First-principles data

Crystal; Space group; Method; ΔE_f [eV per atom]
Pd6NbMg; P4/mmm, #123; r2SCAN; -0.52
Pd15PtZn4; P4/mmm; r2SCAN; -0.26
CaNi2O9P2; Pnma, #62; r²SCAN+U; -2.15
GeSi2P4; P-42m; r2SCAN; -0.08
C28H24CoN6O8; P-1; r²SCAN+rVV10; -0.27
Al2ZnSr; Cmcm, #63; r2SCAN; -0.26
Sc3Mg7; C2/m; r2SCAN; -0.03
Au2AgPdBa6; R3, #146; r2SCAN; -0.48
SnCr2Na2S6; C2/m, #12; r2SCAN; -1.08
Zn8Au2Zr; Immm, #71; r2SCAN; -0.17
C10H14N2O4S; P-1, #2; r²SCAN+rVV10; -0.34
SmNdGeI2; P3m1, #156; r²SCAN+rVV10; -1.45
Y8Ag2Zn; C2/m; r2SCAN; -0.17
GaAg8Mg2; C2/m, #12; r2SCAN; -0.08
NpRbS3; Pm-3m, #221; r²SCAN+rVV10; -1.50
Co3Mg2O8; P-1, #2; r²SCAN+U; -1.58